Q: What does r²SCAN+rVV10 give for Fr2NaTlI6 [Fm-3m]?
A: The distance to the next valence band is 0.00 eV.